According to DFT (LDA), a (001)-oriented surface of tetragonal Mn1 Si2 (space group I4/mmm) (d_slab = 14.6 Å) has a density of electronic states g(E) within roughly 0.2 eV on either side of the Fermi level of 0.601 states/eV per atom, a spin polarization P close to the Fermi level of 20.01 %, a maximum site-projected spin moment of 0.820 Bohr magnetons, a magneto-crystalline anisotropy energy per atom (positive values indicate an easy axis) of 0.007 meV atom⁻¹, a MAE per unit area of the film (positive for easy axis) of 0.133 mJ/m² and an orbital moment m_orb of the most strongly magnetic element of 0.002 Bohr magnetons.

According to DFT (r2SCAN), a (110)-oriented surface of tetragonal In4 La5 Sr1 (space group P4/mmm) (d_slab = 11.0 Å) has a density of electronic states g(E) within roughly 0.2 eV on either side of the Fermi level of 1.059 states/eV per atom.

According to DFT (PBEsol), a (100)-oriented surface of tetragonal Ag2 Ba1 In1 Se4 (space group I-42m) (d_slab = 3.6 Å) has a density of electronic states g(E) within roughly 0.2 eV on either side of the Fermi level of 1.328 states/eV per atom.

According to SG4, a (100)-oriented film of As2 Sr1 Zn2 (around 8 Å in thickness, indices relative to the ordered structure's axes, outermost As exchanged for Bi) has a density of electronic states g(E) within roughly 0.2 eV on either side of the Fermi level of 0.419 states/eV per atom.

According to DFT (PBEsol), the (001) surface of PtSi2 (space group Pnnm) (12.5 Å film) has a density of electronic states g(E) within roughly 0.2 eV on either side of the Fermi level of 0.526 states/eV per atom.

According to vdW-DF2, a (11-20)-oriented surface of hexagonal Ag1 Ba1 Bi1 (space group P-6m2) (d_slab = 9.7 Å) has a density of electronic states g(E) within roughly 0.2 eV on either side of the Fermi level of 0.157 states/eV per atom.

According to DFT (r2SCAN), monoclinic Ag2 Al4 Cu3 Ti1 (space group Cm) has a density of electronic states g(E) within roughly 0.2 eV on either side of the Fermi level of 0.487 states/eV per atom.

At the r2SCAN+D3(BJ)-ATM level, a (11-20)-oriented surface of rhombohedral Mo4 Nb1 Ru2 Ti1 (space group R-3m) (d_slab = 4.4 Å) shows a density of electronic states g(E) within roughly 0.2 eV on either side of the Fermi level of 1.012 states/eV per atom.

At the EV93 level, a (110)-oriented surface of orthorhombic O1 Sc4 (space group Cmce) (d_slab = 5.6 Å) shows a density of electronic states g(E) within roughly 0.2 eV on either side of the Fermi level of 1.693 states/eV per atom.

According to r2SCAN+SOC, hexagonal Cu1 P1 Sr1 (space group P-6m2) has a density of electronic states g(E) within roughly 0.2 eV on either side of the Fermi level of 0.193 states/eV per atom and an avg. Fermi velocity v_F of 3.267 10⁵ m/s.

At the DFT (PBEsol) level, a (100) film of LaAu3Al3 (about 9 Å thick (on the ordered crystal's own axes), with Tl for the outermost Al) shows a density of electronic states g(E) within roughly 0.2 eV on either side of the Fermi level of 0.585 states/eV per atom.

At the optB88-vdW level, the (101) surface of Ca5PdAg4 (space group P4/mmm) (10.6 Å film) shows a density of electronic states g(E) within roughly 0.2 eV on either side of the Fermi level of 0.567 states/eV per atom.